Simulation summary

| formula | system | method | remark | result |
|---|---|---|---|---|
| Ag at the Σ7 (321)[-111] symmetric tilt grain boundary in fcc Ir | most stable site, one solute atom per 0.83 nm² | r²SCAN | - | distance between the silver solute and its closest iridium neighbor 2.62 Å; QTAIM charge of the Ag solute 0.18 e; Voronoi atomic volume of segregated Ag 16.2 Å3 |
| H abstraction from CH3OH* forming CH3O* and H* on Rh(111) functionalized with 1.9 acac per nm² | 1.57 nm² cell, acac: acetylacetonate | RPBE//rev-vdW-DF2 | the barrier may be too high, as the path starts above the reactants' lowest state | activation energy from the adsorbed reactant 1.26 eV; reverse Ea relative to isolated adsorbed products 1.04 eV |
| gaseous SiHFClI | name: chlorofluoroiodosilane | binary-encounter-Bethe (BEB) theory on Hartree-Fock orbitals with an ωB97M-V threshold | this method missed its lab check | maximum total electron ionization cross section σ_max 11.6 Å² |
| adsorbate-free Al(111) | C atom (bonded to H, 2 C and Co; one of 2 alike) of intact adsorbed CoCp(CO)2, adsorbed at an areal density of 0.91/nm² | RPBE ΔSCF on r2SCAN+rVV10 geometries | not checked against measurements; partly dissociated, with a bond stretched by over 18% | core-level C 1s binding-energy shift (relative to C bonded to H, 2 C and Co in gaseous CoCp(CO)2, after adding the adsorbate-free surface's work function) -2.59 eV |
| diamond cubic silicon | gold–bismuth complex (Au_Si–Bi_Si), spin-polarized, total moment 0 μB at charge state 0 and 1 μB at charge state -1 | HSE06 | the spin is unsure | (0/−1) defect level above the top of the valence band 0.72 eV; (0/−1) defect level below the bottom of the conduction band 0.42 eV |
| earliest transition state on the aqueous H2O2 oxidation path of the Al-Sb bond of the AlSb cluster AlCl2(H2O)-SbH2 | 3 further explicit waters, etchant at 1 mol/L, multistep oxidation; at this point: Al-O forms | B3LYP-D4/C-PCM | - | distance between the central Al and the leaving Sb 2.662 Å; imaginary frequency magnitude 74 cm⁻¹; interatomic distance r(Al-O) for the developing bond 2.529 Å; angle between the forming bond and the leaving-group bond 81 ° |
| bare anatase TiO2(101) | reaction Zr(NMe2)4 → Zr(NMe2)3* + NMe2* (dissociative adsorption), 1.16 nm² cell | rev-vdW-DF2//r2SCAN+rVV10 | r2SCAN+rVV10 missed its lab check on barriers; a higher saddle may lie on the way; crowded by its periodic images; the saddle covers only a later part of the step | activation energy from the adsorbed state 0.65 eV; transition-state energy relative to the separated reactants -2.53 eV; effective activation barrier E_eff (maximum height of any state above any preceding state) 0.65 eV |
| reaction Al(N(CH3)2)3* → Al(N(CH3)2)2* + N(CH3)2* on Al-terminated θ-CuAl2(001) precovered with 2.2 Me-amd per nm² | 1.83 nm² cell, Me-amd: N,N'-dimethylacetamidinate | harmonic transition-state theory on r2SCAN+rVV10//rev-vdW-DF2 | the same calculation in rev-vdW-DF2 missed its lab check on clean surfaces' barriers; the layer has a lower arrangement that the search missed; the layer rearranges into a higher form than its reference, and a lower one may exist; any barrier to entering the layer is left out; may be too fast, as any rise to the separated fragments isn't counted | log10 of the probability of reaction per impinging gas molecule at 300 °C, provided the layer does not block it -0.6 |
| ZB gallium arsenide | gallium–zinc complex (Ga_As–Zn_Ga), charge -1, atom: As with 1 Zn at 2.39 Å and 3 Ga at 2.44 to 2.46 Å, 2.4 Å from the defect | PBEsol ΔSCF on r2SCAN geometries | such values missed their lab check; one k-point can split like atoms by about 0.3 eV | As 3d BE shift vs. pristine crystal -0.33 eV |
| amorphous indium-gallium oxide (1:1 In:Ga) | O atom (neighbours Ga at 1.83 Å (which has 4 O), Ga at 1.94 Å (4 O), In at 2.08 Å (5 O); 2.47 Å from the defect) at interstitial H (charge -1; as H on metal; nearest metals Ga at 1.6 Å, In at 2.0 Å, Ga at 2.7 Å, In at 2.7 Å and Ga at 3.3 Å) | LAK ΔSCF on r2SCAN geometries | not checked against measurements; a learned potential made the glass; usually not the lowest form at this charge; without the cell's charged background, about 0.2 eV higher per unit of positive charge | O 1s core-level shift (CLS) from the mean O binding energy in the pristine film -0.09 eV |
| anatase TiO2 (I41/amd) with F on 3.12% of the O sites (1.8×10²¹ cm⁻³) | periodic array of neutral dopants, at the undoped r2SCAN lattice | r²SCAN | not checked against measurements | average linear lattice strain if the cell were allowed to relax 0.109 %; strain along the c axis if the cell were allowed to relax -0.566 %; relative change in lattice parameter perpendicular to c at zero stress 0.446 %; dopant lattice expansion coefficient β = (Δa/a)/N 0.60 Å3; calculated band gap change due to dopant-induced lattice strain alone -0.045 eV |
| a-HfO2 (6.7 F/nm²) | F atom (bonded to Mo, and to Hf of the surface; one of 3 alike) of intact adsorbed MoF6, adsorbed at an areal density of 0.84/nm² | HSE06 ΔSCF on r2SCAN+rVV10 geometries | its lab check passed, but had no case like this; one small patch, and a learned potential made the glass; the surface is metastable, as it has a lower form; a bond of the surface opens | F 1s BE (vs. E_vac of the adsorbate-free surface, one-point calibration to experiment) 690.65 eV |